{"formula": "Hf2Ta2CN3", "sg": "P4mm", "xc": "PBEsol", "C33 [GPa]": 616.0, "C44 [GPa]": 122.5, "VRH Poisson's ratio": 0.261, "speed of sound (longitudinal, polycrystalline) [km/s]": 6.102, "polycrystalline transverse sound velocity [km/s]": 3.469, "Debye temperature ΘD from the average sound velocity [K]": 515.2}
{"formula": "AgAlSiTeSe3", "sg": "P1", "xc": "r²SCAN", "εs": 9}
{"formula": "tetraarsenic triselenide (As4Se3)", "sg": "R-3m", "xc": "LDA", "remark": "doubtful: it relaxed to a cell whose proportions differ from the given one's by over 8%", "calculated energy gap [eV]": 0.0}
{"formula": "ZrAg5", "sg": "P4/mmm", "xc": "PET-OMat-S (machine-learned potential)", "C44 [GPa]": 44.73, "VRH Poisson's ratio": 0.369, "speed of sound (longitudinal, polycrystalline) [km/s]": 3.585, "polycrystalline transverse sound velocity [km/s]": 1.635, "Debye temperature ΘD from the average sound velocity [K]": 207.2}
{"formula": "Hf2ZrRh", "sg": "P4/mmm", "xc": "rSCAN", "formation enthalpy [eV per atom]": -0.5}
{"formula": "Mg2SeTe", "sg": "R3m", "xc": "WC", "volume [A^3/atom]": 30}
{"formula": "CoTe5", "sg": "P2/m", "xc": "PBEsol", "minimum first-shell coordination distance d_min of Te [Å]": 2.522, "distance from Te to its farthest first-shell neighbor [Å]": 3.241}
{"formula": "Ga3Al3As2Sb4", "sg": "P3m1", "xc": "PBEsol", "C44 [GPa]": 24.78, "VRH Poisson's ratio": 0.272, "Vickers hardness (empirical model) [GPa]": 4.536, "speed of sound (longitudinal, polycrystalline) [km/s]": 4.488, "polycrystalline transverse sound velocity [km/s]": 2.510, "Debye temperature ΘD from the average sound velocity [K]": 277.6}
{"formula": "Co4Al3Si", "sg": "Im-3m", "xc": "r²SCAN", "magnetic moment per atom [μ_B/atom]": 0.2}
{"formula": "KScHf2O6", "sg": "Imm2", "xc": "r²SCAN", "direction-averaged hole mass mh (harmonic mean) [mₑ]": 1.127}
{"formula": "In3AlAs3Sb", "sg": "Pm", "xc": "SOGGA", "Debye temperature ΘD from the average sound velocity [K]": 241.5}
{"formula": "AgCuGa2Te3S", "sg": "Cm", "case": "(001) biaxial strain, ε = -1.5%", "xc": "PET-MAD-S 1.6+D3(BJ) (machine-learned potential)", "energy relative to the unstrained structure [meV atom⁻¹]": 2.227, "mean in-plane stress (negative in compression) [GPa]": -0.924}
{"formula": "lithium niobate (LiNbO3)", "sg": "P4mm", "xc": "PBEsol", "εs": 40, "experimental value": "LiNbO3 (R3c): static permittivity 28 (single crystal, 298 K, component along modulating field)"}
{"formula": "Al3BN2P2", "sg": "P-4m2", "xc": "optB88-vdW", "remark": "without LO-TO splitting", "highest phonon wavenumber at q = 0 (without LO–TO splitting) [cm-1]": 705}
{"formula": "BaAl4", "sg": "I4/mmm", "xc": "PBEsol", "volume [A^3/atom]": 23}
{"formula": "lithium platinate (Li2PtO3)", "sg": "C2/m", "xc": "r2SCAN+D3(BJ)", "lowest zone-center optical phonon frequency (negative if imaginary) [cm-1]": 157.9, "ε∞ (isotropic average)": 5.053, "direction-averaged n(0)": 2.248}
{"formula": "CaPdNiP2", "sg": "I-4m2", "xc": "r²SCAN", "ρ0λ along c [10⁻¹⁶ Ω m²]": 9.388}
{"formula": "SnCdS2", "sg": "P3m1", "xc": "r²SCAN", "calculated lowest direct band-gap energy E_dir [eV]": 1.329}
{"formula": "LiZn2AlO4", "sg": "I-42m", "xc": "r²SCAN", "electron effective mass m* [mₑ]": 0.34}
{"formula": "BaCaCu2Si2", "sg": "P-3m1", "xc": "HISS", "volume [A^3/atom]": 23}
{"formula": "CdZn2In2O6", "sg": "R3m", "xc": "HSE06", "calculated energy gap [eV]": 2.1}
{"formula": "InAu2Sb", "sg": "Pm", "case": "under uniaxial strain of +1.5% in the [010] direction, other dimensions fixed", "xc": "rev-vdW-DF2", "electronic density of states near the Fermi level (within about 0.2 eV) [states/eV per atom]": 0.418, "average electron speed at the Fermi level [10⁵ m/s]": 8.613, "energy relative to the unstrained structure [meV atom⁻¹]": 1.646, "uniaxial stress (+ tensile, − compressive) [GPa]": 1.388}
{"formula": "NaRhSe2", "sg": "R-3m", "xc": "PBEsol", "remark": "without LO-TO splitting", "highest phonon wavenumber at q = 0 (without LO–TO splitting) [cm-1]": 240}
{"formula": "ScGaAl2N4", "sg": "Cmmm", "xc": "r²SCAN", "remark": "without LO-TO splitting", "highest phonon wavenumber at q = 0 (without LO–TO splitting) [cm-1]": 761}